First-principles data

compound & system & functional & remark & nuclear quadrupole coupling constant C_Q of ¹⁷O [MHz] \\
\hline
amorphous InGaZnO4 & O atom (bonded to 2 Ga and 1 Zn; 2.83 Å from the defect) at an O vacancy holding two H (charge 0; as two H on metals; the missing O was bonded to 1 In, 1 Ga and 1 Zn; nearest metals Ga at 1.9 Å, Zn at 2.3 Å, In at 2.5 Å, Ga at 2.8 Å and Ga at 3.1 Å) & HSE06 on r2SCAN geometries & such values missed their lab check; a learned potential made the glass; includes a lasting rearrangement of the glass & 6.21 \\